Computed values

| compound | symmetry | case | method | result |
|---|---|---|---|---|
| Ta3In | Pm-3n | - | rev-vdW-DF2 | density of states N(E) averaged over approximately EF ± 0.4 eV 1.234 states/eV per atom |
| Co3Cu | P-6m2 | palladium substituting for copper, 25% Pd doping | BEEF-vdW | density of states N(E) averaged over approximately EF ± 0.4 eV 0.941 states/eV per atom; spin polarisation in the vicinity of the Fermi level -65.26 %; net spin magnetization integrated over the cell 19.92 Bohr magnetons; highest spin magnetic moment among all atomic sites 1.760 Bohr magnetons |